DFT results

orthorhombic GeSi2O6 [C222, No. 21], on the lattice of SnSi2O6 / PBE0 / calculated direct band gap: 6.489 eV
orthorhombic Al3P2As [Imm2, No. 44], -2.25% uniaxial strain along [001], other dimensions held / HSE06@PBE / calculated direct band gap: 2.245 eV
orthorhombic Mg2CdZn2S5 [Imm2, No. 44] / DFT (PBEsol) / calculated direct band gap: 2.047 eV
BiSb5Se9, sheet / PBE0@PBE / calculated direct band gap: 1.744 eV